rhombohedral BaBiO₃ (barium bismuth oxide) in R3, #146, Se(Bi) defect (site 2 of 2), substitution level 1/8 / DFT-r2SCAN (remark: doubtful: two programs disagree under PBEsol) / net spin moment of the cell: 1 μB
monoclinic intermetallic Mg₃Zn₈Ga in Cm, #8, V(Mg)⁰ defect (next to 1 Ga, 3 Mg and 12 Zn), 36-atom simulation cell / DFT (LDA) / density of states within about 0.4 eV of the Fermi level: 0.294 states/eV per atom
rhombohedral ScHfN₂ (scandium hafnium nitride) in R-3m, #166 / DFT-PBEsol / formation energy: -2.06 eV/atom
R-phase BiFeO₃ / DFT-r2SCAN / largest spin moment on one atom: 3.747 μB [expt.: ordered moment = 3.7 μB (perovskite, for Fe, neutron diffraction)]
rhombohedral In₄AlN₃P₂ (11-20) surface in R3m, #160, d_slab = 7.3 Å / DFT-PBEsol / surface energy: 0.46 J/m2
monoclinic Mg₂ZnN₂ (magnesium zinc nitride) in C2/m, #12, (100) surface, d_slab = 13.9 Å / HISS / calculated smallest direct gap: 2.130 eV
chalcopyrite CdSnAs2 in I-42d, Mn substituting for Cd, 1 in 8 / HSEsol / calculated gap between filled and empty levels: 0.111 eV / net spin moment of the cell: 5 μB / largest spin moment on one atom: 4.472 μB
FePt2Ni9 in P4/mmm, Ga substituting for Pt, 1 in 8 / DFT-PBEsol / substitution energy: -0.95 eV
RuO2 in Pa-3, Se substituting for Ru, 1 in 8 / DFT-HSE06 / density of states within about 0.4 eV of the Fermi level: 0.230 states/eV per atom
tetragonal TiNi₄P₂ (titanium nickel phosphide) in P4₂/mnm, #136, (001) surface, d_slab = 8.8 Å / HISS (remark: doubtful: it includes the strain energy of another functional's geometry) / surface energy: 2.10 J/m2
Tl3SbAs2Te6 in C2/m / rSCAN / electron effective mass: 0.10 m_e
cubic Sn₃C₅ (tin carbide) in P-43m, #215 / DFT-r2SCAN / density of states within about 0.4 eV of the Fermi level: 0.202 states/eV per atom
cubic RuCoGaSi (ruthenium cobalt gallium silicide) in F-43m, #216, Ga(Co)⁰ defect, 32-atom simulation cell / DFT-PBEsol / density of states within about 0.4 eV of the Fermi level: 0.498 states/eV per atom
cubic intermetallic Ti₆Ir₇Al₁₆ in Fm-3m, #225 / DFT-PBEsol (remark: doubtful) / density of states within about 0.4 eV of the Fermi level: 0.528 states/eV per atom
GaAl4P2As3 in I-4m2, (100) surface, 5.9 Å film / DFT-r2SCAN / electron affinity: 5.00 eV
rhombohedral intermetallic BaPdInGa (11-20) surface in R3m, #160, d_slab = 8.9 Å / DFT-r2SCAN / surface energy: 0.66 J/m2